DFT results

We ran DFT-r2SCAN on Ga9Pt2Lu3 (#44) and found that its magnetization M is 0.00 μB per atom.

We ran DFT-r2SCAN on Zn5Fe3 (#65) and found that its magnetization M is 0.91 μB per atom.

When SnPd5As (#123) is calculated with DFT-r2SCAN, the magnetization M is 0.00 μB per atom.

When Ta2CaN4 (#63) is calculated with DFT-r2SCAN, the magnetization M is 0.00 μB per atom.

When Sn7Fe5 (#107) is calculated with DFT-r2SCAN, the magnetization M is 0.00 μB per atom.

We ran DFT-HSE06 on CrInF6 (#148) (remark: the magnetic order is undecided) and found that its magnetization M is 0.38 μB per atom.

When CuLaBaS3 (#62) is calculated with DFT-HSE06, the magnetization M is 0.00 μB per atom.

We ran DFT-PBEsol on Ti4SiN2 (#63) and found that its magnetization M is 0.00 μB per atom.

We ran r2SCANh on Ba2Ge3O8 (#12) and found that its magnetization M is 0.00 μB per atom.

When Si3As4 (#215) is calculated with r2SCANh, the magnetization M is 0.00 μB per atom.

We ran DFT-r2SCAN on SmPrTe3 (#62) (remark: 4f moments left out) and found that its magnetization M is 0.00 μB per atom.

We ran r2SCANh on β-aluminum titanate (#63) and found that its magnetization M is 0.00 μB per atom.

We ran DFT-HSE06 on ordered Mg0.4Hg0.2Zn0.4Se (#5) and found that its magnetization M is 0.00 μB per atom.

We ran DFT-HSE06 on Y4O4S3 (#8) and found that its magnetization M is 0.00 μB per atom.

We ran DFT-r2SCAN on ZnNi6Fe3 (#11) and found that its magnetization M is 1.24 μB per atom.

We ran DFT-r2SCAN on In5Ag6Ca3 (#71) and found that its magnetization M is 0.00 μB per atom.

We ran r2SCAN+U on Ni9CuO10 (#2) and found that its magnetization M is 0.05 μB per atom.

When ilmenite sodium bismuthate is calculated with r2SCAN+rVV10, the magnetization M is 0.00 μB per atom.

When ordered ZnSn0.5Ge0.5N2 (#7) is calculated with DFT-HSE06, the magnetization M is 0.00 μB per atom.

When AlGd3O6 (#36) is calculated with r2SCAN+rVV10 (remark: the magnetic order is undecided), the magnetization M is 0.70 μB per atom.

We ran r2SCAN+U+rVV10 on FeBrCl2 (#15) and found that its magnetization M is 0.00 μB per atom.

We ran DFT-r2SCAN on RuGa12 (Im-3m) and found that its magnetization M is 0.00 μB per atom.

We ran DFT-r2SCAN on TiRhAs (Pnma) and found that its magnetization M is 0.00 μB per atom.

When LiNbO3-type ScFeO3 is calculated with r2SCAN+U, the magnetization M is 0.00 μB per atom.